| Compound | Symmetry | Case | Method | Result |
|---|---|---|---|---|
| Si | Fd-3m | ordered alloy with C substituting for 1 of 16 Si atoms, cell formula Si15C, SG F-43m, charge 0, shear plane (111), shear direction [11-2], other σ_ij = 0 | r²SCAN | τ_true at shear strain γ = 1.4% 0.88 GPa; τ_true at shear strain γ = 3.5% 2.13 GPa; τ_true at shear strain γ = 7% 3.97 GPa; τ_true at shear strain γ = 10.5% 5.54 GPa; τ_true at shear strain γ = 14% 6.64 GPa; τ_true at shear strain γ = 17.5% 7.49 GPa |
| AlN | P6_3mc | ordered alloy with Ga substituting for 1 of 6 Al atoms, B4 parent lattice, cell formula Al5GaN6, cell symmetry P31m, total charge 0, shear plane (10-10), shear direction [-12-10], all other stresses zero | r²SCAN | τ_true at shear strain γ = 1.4% 1.86 GPa; τ_true at shear strain γ = 3.5% 4.59 GPa; τ_true at shear strain γ = 7% 8.91 GPa; τ_true at shear strain γ = 10.5% 12.8 GPa; τ_true at shear strain γ = 14% 16.0 GPa; τ_true at shear strain γ = 17.5% 18.4 GPa |
| Ge | Fd-3m | (110)[1-10] shear loading, all other σ_ij = 0 | r²SCAN | τ_true at shear strain γ = 21% 6.61 GPa; τ_true at shear strain γ = 24.5% 7.00 GPa; τ_true at shear strain γ = 28% 7.15 GPa; τ_true at shear strain γ = 31.5% 7.27 GPa; τ_true at shear strain γ = 35% 7.18 GPa; τ_true at shear strain γ = 38.5% 7.03 GPa |
| C | Fd-3m | (111)[-1-12] shear loading, all other σ_ij = 0 | r²SCAN | τ_true at shear strain γ = 21% 115.5 GPa; τ_true at shear strain γ = 24.5% 130.7 GPa; τ_true at shear strain γ = 26.2% 135.4 GPa; τ_true at shear strain γ = 27.1% 137.6 GPa; τ_true at shear strain γ = 27.6% 138.2 GPa |
| GaN | P6_3mc | ordered alloy with Al substituting for 1 of 2 Ga atoms, wurtzite phase, neutral P3m1 GaAlN2 cell with complete (0001) layers of Al, sheared on the (10-10) plane in the [-12-10] direction, remaining stresses relaxed to zero | RPBE | τ_true at shear strain γ = 1.4% 1.57 GPa; τ_true at shear strain γ = 3.5% 3.88 GPa; τ_true at shear strain γ = 7% 7.57 GPa; τ_true at shear strain γ = 10.5% 10.9 GPa; τ_true at shear strain γ = 14% 13.8 GPa; τ_true at shear strain γ = 17.5% 16.1 GPa |